amorphous Ga-Zn oxide (Ga:Zn = 1:5), Zn atom (with a share of the trapped electrons; neighbours O at 1.94 and 2.00 Å; nearest metal Zn at 2.43 Å; 2.22 Å from the defect) at an O vacancy holding one H (charge -1; as H on metal; the missing O was bonded to 4 Zn; nearest metals Zn at 1.7 Å, Zn at 2.1 Å, Zn at 2.2 Å, Zn at 2.7 Å and Ga at 3.1 Å) by LAK on r2SCAN geometries (remark: such values missed their lab check; a learned potential made the glass; it may ionize in a larger cell; metals trap two of the electrons, and in HSE06 such forms are almost never as stable as charge +1) → nuclear quadrupole coupling constant C_Q of ⁶⁷Zn 40.8 MHz, asymmetry parameter η of the electric field gradient tensor 0.33
subsurface interstitial C under the Si-terminated tetragonal WSi2(112) surface, 1.2 C atoms/nm², most stable site 2.15 to 4.3 Å deep by rev-vdW-DF2 (remark: a host atom moved far off its site) → vertical position of C above the clean surface's outermost atoms -2.92 Å, C–Si nearest-neighbour distance 1.84 Å, C–W nearest-neighbour distance 2.20 Å, atoms-in-molecules (AIM) charge of carbon -1.93 e
rutile germanium dioxide [P42/mnm], V_Ge, charge -2, spin 1, about Ci symmetry, nucleus: O with 2 Ge at 1.77 to 1.78 Å, 2.77 Å from the atom with the most spin, mean of 2 alike by r2SCAN on HSE06 geometries (remark: in a test radical the isotropic part was over 25% off the all-electron value) → a_iso(¹⁷O) -5.26 MHz, oxygen-17 anisotropic hyperfine constant b, defined by A∥ = a + 2b -3.04 MHz
polar Pca2₁ phase of HfO2 with 6.25 cat.% La and F on 3.12% of anion sites, σ = 0, Hf30La2O62F2 SQS (one configuration), homogeneous P reversal through P4_2/nmc by HSE06 on r2SCAN+rVV10 geometries (remark: the tetragonal structure is distorted) → computed electronic band gap (at the transition state) 6.27 eV
2H-WSe2 [P63/mmc], interstitial O, with the pure elements as reservoirs by r2SCAN+rVV10 with HSE06 band edges (remark: a lower state may be missing; not checked against measurements) → formation energy with the Fermi level at midgap -0.35 eV, most stable charge state with the Fermi level at midgap 0.00 e
a-In–Ga–Zn–O with cation ratio In:Ga:Zn = 2:3:1, O atom (bonded to 1 In and 2 Ga; 2.77 Å from the defect) at interstitial H (charge -1; as a hydroxyl; nearest metals Ga at 2.3 Å, Ga at 2.4 Å, Ga at 2.5 Å, In at 2.5 Å and In at 2.8 Å) by r2SCAN meta-GGA (remark: such values missed their lab check; a learned potential made the glass; it may ionize in a larger cell; metals trap two of the electrons, and in HSE06 such forms are almost never as stable as charge +1) → C_Q (e²qQ/h) of ¹⁷O 4.78 MHz, asymmetry parameter η of the electric field gradient tensor 0.26
Nb (niobium) [Im-3m], Al in solid solution by RPBE on r2SCAN geometries (remark: the same calculation in r2SCAN missed its lab check on differences between solutes) → equilibrium Ea for diffusion via vacancies, from the ground-state site 3.09 eV
clean W(110), reaction Mo(NtBu)2(NMe2)2 → Mo(NtBu)(NMe2)2* + NtBu* (Mo(NtBu)2(NMe2)2 = bis(tert-butylimido)bis(dimethylamido)molybdenum), in-plane cell area 1.48 nm² by rev-vdW-DF2//r2SCAN+rVV10 (remark: r2SCAN+rVV10 missed its lab check on barriers; other bonds change too; the saddle covers only part of the step) → ΔE‡ (from the adsorbed state) 0.38 eV, ETS relative to the separated reactants -4.45 eV
O atom loss from gaseous MoO2Br2 to form MoOBr2 by ωB97M-V//ωB97X-D3(BJ) (remark: not checked against measurements; unsure, as CCSD(T) disagrees) → bond strength (BDE, 0 K) 5.71 eV
amorphous-phase Ga2O3, Ga atom (bonded to 4 O at 1.82 to 1.90 Å), quenched, defect-free, sample ID 2 by LAK on r2SCAN geometries (remark: such values missed their lab check; a learned potential made the glass; the sign means little, as η is near 1) → ⁷¹Ga quadrupolar coupling constant C_Q -8.9 MHz
a-Ga-Zn-O (cation ratio Ga:Zn = 5:1), O atom (neighbours Ga at 1.86 Å (which has 4 O), Ga at 1.87 Å (4 O), Zn at 1.97 Å (4 O); 2.23 Å from the defect) at an O vacancy (charge +2; the missing O was bonded to 2 Ga and 1 Zn; nearest metals Ga at 2.0 Å, Zn at 2.4 Å, Ga at 2.9 Å, Ga at 3.0 Å and Ga at 3.1 Å) by HSE06 ΔSCF on r2SCAN geometries (remark: not checked against measurements; a learned potential made the glass; includes a lasting rearrangement of the glass; without the cell's charged background, about 0.2 eV higher per unit of positive charge) → EB(O 1s) − ⟨EB(O 1s, defect-free film)⟩ 0.50 eV
three-Ga-backed N dangling-bond trap near Si3N4 on polar-face GaN, 0.8 Å into the GaN from interface 2, the N face, (000-1), of GaN against Si3N4, total charge 0, reaction: N-H + H′2 → N-H′ + HH′ by HSE06 hybrid DFT (remark: one path at one site in one model; an end point may not be fully relaxed; the path dips below its start; not checked against measurements) → initial-state energy relative to the isolated neutral passivated site and gas-phase H2 0.43 eV
the reaction SiH2F* → SiH2* + F* on Mo(321) by optB88-vdW//rev-vdW-DF2 (remark: not checked against measurements) → reaction energy with each species adsorbed separately -0.37 eV
amorphous-phase InGaZnO4, In atom (bonded to 5 O; 2.52 Å from the defect) at interstitial H (charge +1; as a hydroxyl; nearest metals In at 2.5 Å, Ga at 2.6 Å, Ga at 2.7 Å, Zn at 2.7 Å and In at 3.0 Å) by HSE06 on r2SCAN geometries (remark: such values missed their lab check, which had only other elements; a learned potential made the glass) → QCC C_Q for In-115 226 MHz
WC (tungsten carbide) [P-6m2], unsupported nanowire of diameter 0.83 nm with its axis along [10-10], made, 26 atoms per unit cell, composition W13C13 by RPBE on rescaled r2SCAN geometries → max. site magnetic moment 0.10 μB, minimum local magnetic moment (negative if antiparallel to the largest) -0.01 μB, summed site magnetic moments Σm_i per 26-atom cell 0.31 μB
amorphous Al2O3 with 7.2 OH per nm², reaction OH* + BuCCH → C6H9* + H2O (BuCCH = 1-hexyne), 1.11 nm² cell by optB88-vdW//r2SCAN+rVV10 (remark: not checked against measurements; one patch of a glass that a learned potential made; the slab has a lower form) → ΔE, separated reactants → adsorbed products 0.21 eV, reaction energy including product desorption, relative to the separated reactants 1.28 eV, E(separated products) − E(separated reactants), with the surface annealed 1.03 eV, by-product desorption energy 1.07 eV
substrate-free ZrO2 film with a thickness of 8 cation layers, cut parallel to the (011) plane of the polar Pca21 crystal, bulk P ∥ c, 1 × [substitutional N_O on the +P face, H⁺(ads) on the −P face] per 38 Å² cell by r2SCAN+rVV10 (remark: not checked against measurements; rough, as the bare film leaves this phase) → ΔE_rxn per surface charge pair for bare slab + NH3 → modified slab + H2O 2.186 eV
migration of the O atom deeper into NbSi2 at its Si-terminated (10-12) surface, most weakly bound O adatom at a coverage of 4.9 atoms/nm² (5 per cell), the rest remaining adsorbed, from its most stable surface site to its most stable subsurface site within 2.15 Å of the surface by BEEF-vdW on rescaled rev-vdW-DF2 geometries (remark: not checked against measurements; a lower route may have been missed; the saddle leads to a state with another adatom moved) → overall energy barrier without zero-point correction 1.99 eV
β-silicon nitride [P63/m], (Hf_Si + P_Si) complex, defect charge -3, C1 point symmetry by r2SCAN meta-GGA (remark: further local modes may be missing) → interatomic distance d_P–N from the defect P, averaged over 2 adjacent N atoms 1.841 Å, total spin magnetic moment 0 μB
NiSi [Pnma], Co on Ni's site, rich limits set by the pure elements or spontaneous vacancies, ignoring other compounds by optB86b-vdW on r2SCAN geometries (remark: not checked against measurements) → dissolution energy of Co from bulk Co (Ni-rich) -0.22 eV, dissolution energy of Co from bulk Co (Si-rich) -1.20 eV
amorphous Ta2O5 with 4.7 OH per nm², reaction O-H* + Si(nPr)(OMe)3 → O-Si(nPr)(OMe)2* + MeOH (Si(nPr)(OMe)3 = trimethoxy(propyl)silane), 1.27 nm² cell, gas at 10 Pa by transition-state theory on r2SCAN+rVV10 (remark: not checked against measurements; one patch of a glass that a learned potential made; other bonds change too; the slab has a lower form) → Ea,des of the gaseous product at 250 °C (Arrhenius) 0.71 eV, log10 of the prefactor of desorption of the gaseous product in s⁻¹ at 250 °C 16.1, log10 of the rate coefficient for desorption of the gaseous product in s⁻¹ at 250 °C 9.3
4H-silicon carbide, Rh_i, total magnetic moment 2 μB for q = +1 and 1 μB for q = 0, metastable configuration at q = 0 by DD-r2SCAN (remark: the spin is unsure; such values missed their lab check) → E(q = +1, Req of q = 0) − E(q = +1, Req of q = +1) 0.85 eV, E(q = 0, Req of q = +1) − E(q = 0, Req of q = 0) 1.30 eV
solid Sn(C7H11N2)2 (C7H11N2 has SMILES CN(C)Cc1ccc[n-]1), P21/c molecular crystal with 4 formula units in the primitive unit cell by rev-vdW-DF2 → average Sn–N bond length 2.384 Å, shortest intermolecular C···H distance 2.72 Å, closest approach of carbon atoms in different molecules 3.36 Å, closest approach of hydrogen atoms in different molecules 2.23 Å, shortest intermolecular Sn···C distance 3.84 Å
gas-phase dissociation SiMe2(vinyl)⁻ → SiMe(vinyl)⁻ + CH3 by ωB97M-V//ωB97X-D3(BJ) (remark: not checked against measurements) → ΔE of dissociation at 0 K 2.95 eV